First-principles data

* β-phase Si3N4(0001) at coverages of 6.0 NH2 nm⁻² and 6.0 NH nm⁻², reaction N-GaMe2* + N2H4 → N-GaMe(NHNH2)* + CH4 (co-reactant's ligand exchange; following N-H* + GaMe3 → N-GaMe2* + CH4; the grafted Ga is bonded to one N and one NH2 of the surface), 1.50 nm² surface cell: r²SCAN+rVV10 length of the newly formed Ga–N bond in the product 1.96 Å, length of the newly formed H–N bond in the product 1.03 Å